{"formula": "Ta3W", "sg": "Immm", "case": "+5.4% shear strain between [100] and [010]", "xc": "DFT-LDA", "density of states within about 0.2 eV of the Fermi level [states/eV per atom]": 0.889, "mean Fermi velocity [10⁵ m/s]": 5.228, "energy relative to the unstrained cell [meV/atom]": 8.527, "shear stress [GPa]": 3.267}
{"formula": "MnAl2Ge", "sg": "P63/mmc", "case": "on the lattice of MnAl2Si", "xc": "r²SCAN-L", "density of states within about 0.2 eV of the Fermi level [states/eV per atom]": 0.403}
{"formula": "Hf1 Mo1 Si1", "sg": "P-62m, No. 189", "xc": "optPBE-vdW", "density of states within about 0.2 eV of the Fermi level [states/eV per atom]": 1.063}
{"formula": "Cr3 Fe1", "sg": "Pm-3n, No. 223", "xc": "DFT (PBEsol)", "remark": "doubtful", "density of states within about 0.2 eV of the Fermi level [states/eV per atom]": 1.613, "shear modulus (Hill average) [GPa]": 138.7, "Young's modulus (Hill average) [GPa]": 358.5, "elastic constant C11 [GPa]": 522.1, "elastic constant C12 [GPa]": 171.6, "elastic constant C44 [GPa]": 118.5}